At the PBEsol on r2SCAN+rVV10 geometries level, anatase TiO2:Ga,Sb (1 Ga and 1 Sb at Ti sites, 16-formula-unit cell) (lowest-energy configuration found, zero stress, space group Pm, axes of the ideal anatase cell with a ≤ b) (remark: not checked against measurements) shows a mean Born effective charge of Ga along a of 4.00 e, a mean Born effective charge of Ga along b of 3.93 e, a mean Born effective charge of Ga along c of 3.72 e, a mean Born effective charge of O along a of -3.07 e, a mean Born effective charge of O along b of -3.05 e and a mean Born effective charge of O along c of -2.71 e.